Computed values

According to DFT (r2SCAN), Bi6TeO12 (R-3, #148) has a crystal density of 8.79 g/cc, an energy relative to competing phases of 12 meV atom⁻¹ and a cohesive energy (E_coh) of 3.91 eV per atom. According to r2SCAN+DMFT at 600 K with a fixed double counting, paramagnetic, YNi5Ga7 (Imm2) has a paramagnetic DMFT band gap of 0.0 eV, a mass enhancement m*/m from DFT+DMFT of 1.30, a DMFT-calculated electronic heat capacity coefficient per f.u. of 15.4 mJ/(mol K²), a largest instantaneous local magnetic moment along one axis from DMFT of 1.00 μ_B and a maximum single-axis long-lived local moment of the paramagnetic phase from DMFT of 0.10 μ_B.